Task: estimate the DFT (PBEsol) result for Sc2 Ti1 Zn3 (P4/mmm).
Answer: density of states within about 0.2 eV of the Fermi level 0.968 states/eV per atom, shear modulus (Hill average) 48.96 GPa, Young's modulus (Hill average) 125.4 GPa, elastic constant C11 123.9 GPa, elastic constant C12 82.15 GPa and elastic constant C13 79.22 GPa

Q: What does DFT (PBEsol) give for the (110) surface of Ge2C (I41/amd) (14.7 Å film)?
A: The density of states within about 0.2 eV of the Fermi level is 0.236 states/eV per atom.

Q: What does HSE06 hybrid DFT give for a (001) film of Mg3PdIn (about 9 Å thick (on the ordered crystal's own axes), with Al for the outermost In) (remark: doubtful)?
A: The density of states within about 0.2 eV of the Fermi level is 0.417 states/eV per atom.

Q: What does DFT (PBEsol) give for the (101) facet of As2 Sb1 Sn4 (I-42m) (15.7 Å slab)?
A: The density of states within about 0.2 eV of the Fermi level is 0.411 states/eV per atom.

Q: What does DFT-LDA give for the (110) surface of Fe2Ir3Zn (P4/mmm) (5.7 Å film)?
A: The density of states within about 0.2 eV of the Fermi level is 1.258 states/eV per atom, the spin polarisation near the Fermi level is 9.41 % and the largest spin moment on one atom is 2.593 μB.

Q: What does rev-vdW-DF2 give for the (110) facet of Ge1 La1 Rh1 (I41md) (6.1 Å slab)?
A: The density of states within about 0.2 eV of the Fermi level is 0.847 states/eV per atom.

Task: estimate the DFT (PBEsol) result for the (001) facet of Co5 Ni2 (C2/m) (5.4 Å slab).
Answer: density of states within about 0.2 eV of the Fermi level 1.217 states/eV per atom, spin polarisation near the Fermi level -75.10 % and largest spin moment on one atom 1.986 μB

Q: What does r²SCAN-L give for the (110) facet of Ir2 Ta1 Ti1 (P4/mmm) (10.2 Å slab)?
A: The density of states within about 0.2 eV of the Fermi level is 0.725 states/eV per atom.

Q: What does HSE06 hybrid DFT give for the (110) facet of Mo4 Nb4 W3 (C2/m) (13.3 Å slab)?
A: The density of states within about 0.2 eV of the Fermi level is 0.530 states/eV per atom.

Q: What does DFT (PBEsol) give for the (100) facet of Al2 Ni1 (Immm) (6.2 Å slab)?
A: The density of states within about 0.2 eV of the Fermi level is 0.392 states/eV per atom.

Task: estimate the r²SCAN+D3(BJ) result for the (101) facet of Al1 V3 W2 (P4/mmm) (11.7 Å slab).
Answer: density of states within about 0.2 eV of the Fermi level 0.857 states/eV per atom

Q: What does r2SCAN meta-GGA give for the (110) facet of Ir4 Ru1 W5 (P4/mmm) (7.8 Å slab)?
A: The density of states within about 0.2 eV of the Fermi level is 0.922 states/eV per atom.

Task: estimate the v2-sregTM result for the (100) facet of Ba1 Ga2 Si2 (Cmcm) (8.5 Å slab).
Answer: density of states within about 0.2 eV of the Fermi level 0.240 states/eV per atom

Q: What does DFT (PBEsol) give for the (311) facet of cubic Pu3Ga (8.0 Å slab) (remark: not the ground state)?
A: The density of states within about 0.2 eV of the Fermi level is 3.910 states/eV per atom, the spin polarisation near the Fermi level is 79.45 % and the largest spin moment on one atom is 5.245 μB.

Q: What does r²SCAN+D3(BJ) give for the (10-11) facet of Ba1 Ga3 (P63/mmc) (7.3 Å slab)?
A: The density of states within about 0.2 eV of the Fermi level is 0.502 states/eV per atom.

Q: What does HSE06 hybrid DFT give for the (11-20) surface of SrZn2In (R3m) (4.4 Å film)?
A: The density of states within about 0.2 eV of the Fermi level is 0.750 states/eV per atom.